Computed values

monoclinic BaSr2CaSe4 (P2/m), -1% [100] uniaxial strain
functional: HSE06
lowest optical phonon at the zone centre (negative if imaginary): 64.17 cm⁻¹

cubic MoNiAl2 (Fm-3m), +2% equibiaxial strain in (001)
functional: EAM (force field)
lowest optical phonon at the zone centre (negative if imaginary): 163.0 cm⁻¹

cubic Ni4InGe3 (Im-3m)
functional: PBEsol
lowest optical phonon at the zone centre (negative if imaginary): -48.07 cm⁻¹

SrAu2Ga (R-3m)
functional: HISS
lowest optical phonon at the zone centre (negative if imaginary): 64.80 cm⁻¹

K2Sn2PSb (P3m1)
functional: PBEsol
lowest optical phonon at the zone centre (negative if imaginary): 36.29 cm⁻¹

monoclinic Rb2KTlI4 (P2/m)
functional: PBEsol
lowest optical phonon at the zone centre (negative if imaginary): 21.99 cm⁻¹
mean electronic relative permittivity: 3.466
long-wavelength refractive index (mean over directions): 1.862

AgCu2VSe4 (P-42m)
functional: r2SCAN
lowest optical phonon at the zone centre (negative if imaginary): 53.47 cm⁻¹

rhombohedral Ga3Al2PAs4 (R3m), -1.6% [11-20] uniaxial strain
functional: HSE06
lowest optical phonon at the zone centre (negative if imaginary): 48.59 cm⁻¹

trigonal InGa5Sb5As (P3m1)
functional: r2SCAN
lowest optical phonon at the zone centre (negative if imaginary): 28.69 cm⁻¹
mean lattice thermal conductivity at 300 K: 12.26 W/(m K)
lattice thermal conductivity across the c axis at 300 K: 14.26 W/(m K)
mean lattice thermal conductivity at 300 K with a single isotope of each element: 12.43 W/(m K)

rock-salt ScN (Fm-3m), +1.5% biaxial strain in the (110) plane
functional: optB88-vdW
lowest optical phonon at the zone centre (negative if imaginary): 236.5 cm⁻¹

rhombohedral Au3InSnBi (R3), sheared by +5.4% between the [11-20] and [1-100] axes
functional: PBEsol
lowest optical phonon at the zone centre (negative if imaginary): 31.74 cm⁻¹

Mo2GaC MAX phase
functional: r2SCAN
lowest optical phonon at the zone centre (negative if imaginary): 80.58 cm⁻¹

tetragonal Sc3Pd2Ru (P4/mmm)
functional: MACE-MPA-0 (machine-learned potential)
lowest optical phonon at the zone centre (negative if imaginary): 80.34 cm⁻¹

monoclinic GaAl4BAs6 (Cm), same cell size and shape as GaAl4BP6
functional: PBEsol
lowest optical phonon at the zone centre (negative if imaginary): 29.29 cm⁻¹

orthorhombic CdTa2O6 (cadmium metatantalate) (Imm2), same cell size and shape as ZnTa2O6
functional: r2SCAN
lowest optical phonon at the zone centre (negative if imaginary): 103.5 cm⁻¹
mean electronic relative permittivity: 5.117
long-wavelength refractive index (mean over directions): 2.262

tetragonal SrCu2Te2 (I4/mmm)
functional: rev-vdW-DF2
lowest optical phonon at the zone centre (negative if imaginary): 25.71 cm⁻¹